Computed values

YNiSn (P31m, No. 157), neutral missing Ni atom (next to 6 Sn and 3 Y), 27-site supercell / r2SCAN / average DOS within approximately ±0.4 eV of the Fermi level: 0.492 states/eV per atom
Hf₂TiPt₂Ni₂As₄ (Pm, No. 6), substitutional Cu impurity at the Ni site (9-fold site), substitution level 1/6 / r2SCAN / substitution energy E_sub: 0.8 eV
Ir₃Rh (I4/mmm, No. 139), (1 0 0) face, 7.6 Å thick / r2SCAN / vacuum work function: 5.5 eV
Pd₄AuSn (C2/m, No. 12) / rev-vdW-DF2 (remark: doubtful: it includes the strain energy of another functional's geometry) / heat of formation: -0.2 eV atom⁻¹
Ti₂Pt (I4/mmm, No. 139), (1 0 0) face, 9.4 Å thick / r2SCAN+SOC / surface formation energy: 2.4 J m⁻²
SrInBi₂ (P4/mmm, No. 123), neutral missing Bi atom, 32-atom cell, chemical potentials of the pure elements / WC (remark: doubtful: it includes the strain energy of another functional's geometry) / defect formation energy: 1.0 eV
MgPd₂Ga (P4/mmm, No. 123), substitutional Cd impurity at the Ga site, substitution level 1/8 / r2SCAN / unit-cell parameter a: 4.346 Å / unit-cell parameter c: 3.195 Å / average nearest-neighbor distance at the 8-coordinate dopant site: 2.803 Å / change in average atomic volume: 1.225 %
FeGa3 (P42/mnm), Bi substituting for Fe, 1 in 8 / r2SCAN+rVV10 / substitution energy E_sub: 4.6 eV
rhombohedral CdSnO₃, substitutional S impurity at the O site, substitution level 1/24 / r2SCAN+D3(BJ)-ATM (remark: doubtful: it includes the strain energy of another functional's geometry) / substitution energy E_sub: 2.8 eV
LaRuIn (P6̄2m, No. 189), (101̄0) face, 12.9 Å thick / r2SCAN / average DOS within approximately ±0.2 eV of the Fermi level: 0.539 states/eV per atom
Sc6AlN7 (R-3m), Ge substituting for N (site 1 of 4), 14.3% Ge / HSE06 / calculated energy of the lowest unoccupied state relative to the highest occupied state: 0.000 eV
Cu2Ni3Sn2 (Cm) / HISS / average DOS within approximately ±0.2 eV of the Fermi level: 0.400 states/eV per atom
SrSiS₃ (Pm3̄m, No. 221) / PBEsol / VRH Poisson's ratio: 0.263 / polycrystalline longitudinal elastic wave velocity vl: 6.164 km/s / shear sound speed (polycrystalline): 3.498 km/s / ΘD (elastic): 428.6 K
CuGa₂Te₄ (I4̄2m, No. 121), (1 0 1) face, 10.3 Å thick / vdW-DF-cx (remark: doubtful: it includes the strain energy of another functional's geometry) / surface formation energy: 0.6 J m⁻²
γ-Ba₄Ta₂O₉ (P6₃/m, No. 176) / r2SCAN+D3(BJ)-ATM / calculated max. energy gap near EF: 4.608 eV / calculated energy of the lowest unoccupied state relative to the highest occupied state: 4.608 eV
HfZrBiSb (P3̄m1, No. 164) / PET-OMAD-S (machine-learned potential) / frequency of the lowest Γ-point optical mode (negative values denote imaginary frequencies): 67.00 cm^-1
Mg₂PdAu₈ (C2/m, No. 12), (0 0 1) face, 6.2 Å thick / PBEsol / vacuum work function: 4.9 eV
TiTe₄ (P4/mcc, No. 124), (1 1 0) face, 13.7 Å thick / WC / average DOS within approximately ±0.2 eV of the Fermi level: 0.349 states/eV per atom
Cd2In2O5 (R3m), (11-20) surface, 5.3 Å film / r2SCAN / ionization potential: 5.6 eV
Ba₂Au₃Zn₄Al (P4̄m2, No. 115), neutral missing Al atom, 40-site supercell / HSE12 / average DOS within approximately ±0.4 eV of the Fermi level: 0.402 states/eV per atom
In6Al7 (R-3m), neutral Al vacancy (12-fold site), 26-atom cell, Al-rich / optB86b-vdW (remark: doubtful: it includes the strain energy of another functional's geometry) / defect formation energy: 0.2 eV
Ca₂Co₄Ga₅Ge (Cm, No. 8), two solute atoms near each other / PET-MAD-S 1.6 (machine-learned potential) / E(pair) − E(isolated defects): -0.121 eV
Sc₂Sb₂Se₃Te₃ (Cm, No. 8) / r2SCAN+rVV10 (remark: doubtful: it includes the strain energy of another functional's geometry) / heat of formation: -0.9 eV atom⁻¹
WRh₃ (P6₃/mmc, No. 194), substitutional Sr impurity at the Rh site, 16.7% Sr substitution / r2SCAN-L / average DOS within approximately ±0.4 eV of the Fermi level: 0.698 states/eV per atom